Computed values

amorphous In-Zn-O with In:Zn = 2:1, O atom (bonded to 3 In and 1 Zn; to 2 In and 1 Zn without the defect; 2.67 Å from the defect) at interstitial H (charge -1; as H on metal; nearest metals In at 2.0 Å, In at 2.1 Å, In at 2.8 Å, In at 3.0 Å and Zn at 3.0 Å)
functional: r2SCAN
remark: not checked against measurements; a learned potential made the glass; usually not the lowest form at this charge; includes a lasting rearrangement of the glass; without the cell's charged background, about 0.2 eV higher per unit of positive charge; with the core hole its sign may differ
initial-state O 1s core-level binding energy shift relative to the O average in the defect-free film: -0.18 eV
initial-state O 1s core-level binding energy shift relative to the same atom in the defect-free structure: -0.01 eV

amorphous mixed oxide of indium, gallium and zinc in the atomic proportions 3:2:1, O atom (bonded to 3 In; 3.77 Å from the defect) at an O vacancy holding two H (charge 0; as two H on metals; the missing O was bonded to 3 In and 1 Ga; nearest metals In at 2.1 Å, Ga at 2.2 Å, In at 2.4 Å, In at 2.4 Å and Ga at 3.7 Å)
functional: r2SCAN
remark: not checked against measurements; a learned potential made the glass; with the core hole its sign may differ
initial-state O 1s core-level binding energy shift relative to the O average in the defect-free film: -0.38 eV
initial-state O 1s core-level binding energy shift relative to the same atom in the defect-free structure: -0.09 eV